DFT results

r²SCAN on r²SCAN+rVV10 geometries gives a surface O atom (bonded to Si, and to Zr of the adsorbate; 0.4 Å below the adsorbate-free surface's top heavy atom; one of 2 alike) beside the adsorbed product of the step O-H* + O-Zr(NMe2)3* → (O)2Zr(NMe2)2* + HNMe2 (earlier: Zr(NMe2)4 binds at O-H and loses NMe2 as HNMe2) on amorphous SiO2 with 4.1 OH per nm² (coverage 0.69 per nm²) (remark: one small patch, and a learned potential made the glass; the surface is metastable, as it has a lower form; the product may have lower forms) a ground-state partial charge on O from Bader analysis of -1.48 e, an O Bader charge (core-hole state, incl. hole charge) of -0.84 e and an initial-state O 1s CLS range over like atoms (max − min) of 0.30 eV.